First-principles data

formula  symmetry  case  measured  theory  remark  E_f [eV/atom]
Sc₄SiGe₃O₁₄  R-3m  -  -  PBEsol  -  -2.8
HfZr₂Ti₂N₅  I4mm  -  -  PBEsol  -  -1.9
Ga₂BP₃  P3m1  -  -  r2SCAN  -  -0.3
orthorhombic Ba₂SiO₄  Pnma  -  formation enthalpy -544.8 kcal/mol  HSE06  -  -3.1
YCr₂O₆  P-31m  -  -  r2SCAN  -  -2.5
TaPd₂  I4/mmm  -  -  PBEsol  -  -0.5
PdNiZnIn  F-43m  -  -  PBEsol  -  -0.3
ScIn₂Ga₂N₅  Cm  -  -  HSE06  -  -0.5
BaCaPt₂Ga₂  P-3m1  -  -  MS0  doubtful: it includes the strain energy of another functional's geometry  -0.8
Mo₂SSeTe₂  C2/m  free-standing 2D crystal, 1 layer  -  mBEEF  doubtful: it includes the strain energy of another functional's geometry  -0.5
In₃Al₂PN₃As  Pm  -  -  PBEsol  -  -0.2
ZrW₂  P6₃/mmc  -  -  r2SCAN  -  -0.1
Rh₂CoAl  Fm-3m  -  -  r2SCAN  -  -0.6
Ga₂Te₂S₃  C2/m  -  -  r2SCAN+D3(BJ)  -  -0.4
ordered Hf₀.₅Zr₀.₅O₂  Pmn2₁  -  -  LDA  doubtful: it includes the strain energy of another functional's geometry  -4.0
Co₃PdPtNi₃  Fmmm  -  -  PET-OMat-S (machine-learned potential)  -  0.0